Calculations on a Bi atom occupying a Ge lattice site in orthorhombic Mg2GeO4 [Imma, no. 74] (dopant: Bi, 12.5%) with r2SCAN+D3(BJ)-ATM yield a total spin magnetic moment of the cell of 1 Bohr magnetons and a highest spin moment of any atom of 0.178 Bohr magnetons.
Calculations on a Cr atom occupying a vanadium lattice site in tetragonal scheelite BiVO4 (1/4 substitution) with vdW-DF-cx yield a total spin magnetic moment of the cell of 1 Bohr magnetons and a highest spin moment of any atom of 0.820 Bohr magnetons.
Calculations on a neutral Ge monovacancy (site 1 of 3) in monoclinic PbGe4O9 [C2, no. 5] (supercell size: 28 atoms) with PBEsol+SOC (remark: doubtful) yield a total spin magnetic moment of the cell of 0.126 Bohr magnetons and a highest spin moment of any atom of 0.029 Bohr magnetons.
Calculations on a neutral Te vacancy in a sheet of Cr2PdTe6 (36-atom cell) with optPBE-vdW (remark: doubtful: the moment doesn't fit the electron count, so bands are partly filled on this k-mesh) yield a total spin magnetic moment of the cell of 20.6 Bohr magnetons and a highest spin moment of any atom of 2.903 Bohr magnetons.